Computed values

r2SCAN + T-matrix predicts that a substitutional palladium impurity at the silicon site in 3C-silicon carbide (No. 216) (charge +2) (remark: not checked against measurements; the defect's scattering is probably a little low; a weak resonance can come from the cell's size) has a resonant phonon-scattering frequency of 4.3 THz.
r2SCAN + T-matrix gives interstitial Al in C (Fd-3m) (charge -1) (remark: not checked against measurements) a resonant phonon-scattering frequency of 9.9 THz.